an optimally tuned hybrid with spin-orbit coupling run on trigonal Ag2GaAlO4 (space group P-3m1) finished: calculated band gap = 3.18 eV